First-principles data

We ran DFT (r2SCAN) on Sc2ZrZn5 (space group I4/mmm) and found that its shortest Zn–Zn distance is 2.76 Å, its minimum Zr–Zn interatomic distance is 2.76 Å and its minimum Sc–Zn interatomic distance is 2.78 Å.
When HgPoI (space group C2/m) is calculated with r2SCAN+rVV10, the minimum Hg–I interatomic distance is 2.87 Å and the minimum Hg–Po interatomic distance is 2.87 Å.
We ran DFT (r2SCAN) on Hf6PdSb2 (space group P-62m) and found that its minimum Hf–Pd interatomic distance is 2.67 Å and its minimum Hf–Sb interatomic distance is 2.96 Å.
When cadmium pyrophosphate (space group P-1) is calculated with DFT (r2SCAN), the minimum P–O interatomic distance is 1.51 Å and the minimum Cd–O interatomic distance is 2.23 Å.
When C4H12CuN10O2 (space group P2_1/c) is calculated with r2SCAN+rVV10, the minimum O–H interatomic distance is 0.98 Å, the minimum N–H interatomic distance is 1.02 Å, the minimum C–H interatomic distance is 1.09 Å, the shortest N–N distance is 1.31 Å, the minimum C–N interatomic distance is 1.33 Å and the minimum Cu–N interatomic distance is 2.01 Å.
We ran DFT (r2SCAN) on B4NiYb (space group Pbam) and found that its shortest B–B distance is 1.71 Å, its minimum Ni–B interatomic distance is 2.19 Å and its minimum Yb–B interatomic distance is 2.54 Å.
We ran DFT (r2SCAN) on NiPtCu3 (space group Pnma) and found that its minimum Ni–Cu interatomic distance is 2.49 Å and its minimum Pt–Cu interatomic distance is 2.55 Å.
We ran DFT (r2SCAN) on Ag2CuF6Pd (space group P2_1/c) and found that its minimum Cu–F interatomic distance is 1.92 Å, its minimum Pd–F interatomic distance is 2.15 Å and its minimum Ag–F interatomic distance is 2.38 Å.
We ran r2SCAN+U on Sr7Mn4O15 (space group P21/c) and found that its minimum Mn–O interatomic distance is 1.82 Å and its minimum Sr–O interatomic distance is 2.41 Å.
We ran DFT (r2SCAN) on Pt2Si2SrZn (space group P-3m1) and found that its minimum Pt–Si interatomic distance is 2.43 Å, its minimum Pt–Zn interatomic distance is 2.73 Å and its minimum Sr–Si interatomic distance is 3.32 Å.
We ran r2SCAN+rVV10 on In2Li2Se6Si (space group Cc) and found that its minimum Si–Se interatomic distance is 2.25 Å, its minimum In–Se interatomic distance is 2.60 Å and its minimum Li–Se interatomic distance is 2.62 Å.
When Mo3Nb2V2 (space group C2/m) is calculated with DFT (r2SCAN), the shortest V–V distance is 2.53 Å, the shortest Mo–Mo distance is 2.64 Å and the minimum Nb–Mo interatomic distance is 2.68 Å.
When Ca2CrO7V (space group Cm) is calculated with r2SCAN+U, the minimum Cr–O interatomic distance is 1.66 Å, the minimum V–O interatomic distance is 1.69 Å and the minimum Ca–O interatomic distance is 2.32 Å.
When Ca2Co2O5 (space group Pbcm) is calculated with r2SCAN+U, the minimum Co–O interatomic distance is 1.80 Å and the minimum Ca–O interatomic distance is 2.29 Å.
We ran DFT (r2SCAN) on Au3Zn5Zr2 (space group Cmc2_1) and found that its shortest Zn–Zn distance is 2.48 Å, its minimum Au–Zn interatomic distance is 2.52 Å and its minimum Zr–Zn interatomic distance is 2.93 Å.
We ran r2SCAN+rVV10 on C5H6Br2N2 (space group Cmce) and found that its minimum H–N interatomic distance is 1.01 Å, its minimum C–H interatomic distance is 1.08 Å, its minimum C–N interatomic distance is 1.32 Å, its minimum C–Br interatomic distance is 1.88 Å and its minimum H–Br interatomic distance is 2.35 Å.